{"compound": "Bi2CuO4", "space_group": "I4/mmm", "system": "(100) surface, 9.8 Å film", "method": "r2SCAN+SOC", "remark": "doubtful: it includes the strain energy of another functional's geometry", "surface energy σ [J/m²]": 0.69}
{"compound": "fluorite-type PtSn₂(110) surface", "system": "11.4 Å thick film", "method": "r2SCAN", "surface energy σ [J/m²]": 0.65}
{"compound": "PtAu(101̄0) surface", "space_group": "P6₃/mmc", "system": "9.7 Å thick film", "method": "r2SCAN", "surface energy σ [J/m²]": 1.09}
{"compound": "BaIrO₅(010) surface", "space_group": "P1̄", "system": "11.6 Å thick film", "method": "MACE-MPA-0 (machine-learned potential)", "surface energy σ [J/m²]": 0.33}
{"compound": "YbAuSb", "space_group": "P63mc", "system": "(10-10) surface, 12.1 Å film", "method": "r2SCAN+D4+SOC", "remark": "doubtful: it includes the strain energy of another functional's geometry", "surface energy σ [J/m²]": 1.07}
{"compound": "Ga₂SnTe(110) surface", "space_group": "I4̄2d", "system": "8.7 Å thick film", "method": "LDA", "remark": "doubtful: it includes the strain energy of another functional's geometry", "surface energy σ [J/m²]": 0.59}
{"compound": "Rh₈Ni(001) surface", "space_group": "I4/mmm", "system": "3.8 Å thick film", "method": "PET-OMat-S (machine-learned potential)", "surface energy σ [J/m²]": 2.33}
{"compound": "Y₆AuSe₅(010) surface", "space_group": "C2/m", "system": "18.2 Å thick film", "method": "PET-MAD-S 1.6 (machine-learned potential)", "surface energy σ [J/m²]": 0.82}
{"compound": "Y₂Ga₂Se(112̄0) surface", "space_group": "R3̄m", "system": "4.1 Å thick film", "method": "rSCAN", "remark": "doubtful: it includes the strain energy of another functional's geometry", "surface energy σ [J/m²]": 1.16}
{"compound": "V₃Mo₃Si₂(101̄0) surface", "space_group": "R32", "system": "3.9 Å thick film", "method": "HSE06", "remark": "doubtful: it includes the strain energy of another functional's geometry", "surface energy σ [J/m²]": 2.88}
{"compound": "Hf₂VCN₂(112̄0) surface", "space_group": "P3m1", "system": "7.9 Å thick film", "method": "MACE-MPA-0 (machine-learned potential)", "surface energy σ [J/m²]": 2.35}
{"compound": "IrSbS(100) surface", "space_group": "Pca2₁", "system": "12.1 Å thick film", "method": "PBEsol", "surface energy σ [J/m²]": 1.37}
{"compound": "Pd₅Au₇(100) surface", "space_group": "C2/m", "system": "19.3 Å thick film", "method": "PET-OMat-S (machine-learned potential)", "surface energy σ [J/m²]": 1.16}
{"compound": "barium stannate(001) surface", "space_group": "C2/c", "system": "11.0 Å thick film", "method": "r2SCAN", "surface energy σ [J/m²]": 0.80}
{"compound": "MgSc₂Pd₃(101̄0) surface", "space_group": "P3̄m1", "system": "7.9 Å thick film", "method": "PBEsol", "surface energy σ [J/m²]": 1.49}
{"compound": "MgCd₃ZnTe₅(112̄0) surface", "space_group": "R3m", "system": "6.8 Å thick film", "method": "LDA", "remark": "doubtful: it includes the strain energy of another functional's geometry", "surface energy σ [J/m²]": 0.43}
{"compound": "LaPtAs(110) surface", "space_group": "I4₁md", "system": "4.5 Å thick film", "method": "r2SCAN", "surface energy σ [J/m²]": 1.03}
{"compound": "HfZr₂NbN₄(112̄0) surface", "space_group": "R3m", "system": "6.4 Å thick film", "method": "HSE06", "remark": "doubtful: it includes the strain energy of another functional's geometry", "surface energy σ [J/m²]": 2.73}
{"compound": "Ni₂SnSb(001) surface", "space_group": "Pmmn", "system": "13.5 Å thick film", "method": "PBEsol", "surface energy σ [J/m²]": 1.29}
{"compound": "Au2SbTe", "space_group": "R-3m", "system": "(11-20) surface, 4.0 Å film", "method": "PBEsol", "surface energy σ [J/m²]": 0.68}
{"compound": "HfTi₄N₅(010) surface", "space_group": "Immm", "system": "6.4 Å thick film", "method": "r2SCAN", "surface energy σ [J/m²]": 1.51}
{"compound": "CoNiAs(101̄0) surface", "space_group": "P6̄2m", "system": "20.8 Å thick film", "method": "AM05", "remark": "doubtful: it includes the strain energy of another functional's geometry", "surface energy σ [J/m²]": 1.74}
{"compound": "titanium monosilicide(100) surface", "space_group": "Cmmm", "system": "16.2 Å thick film", "method": "HSE06", "remark": "doubtful: it includes the strain energy of another functional's geometry", "surface energy σ [J/m²]": 1.70}
{"compound": "MgGa₂GeO₆(010) surface", "space_group": "C2/c", "system": "10.4 Å thick film", "method": "GAM", "remark": "doubtful: it includes the strain energy of another functional's geometry", "surface energy σ [J/m²]": 1.03}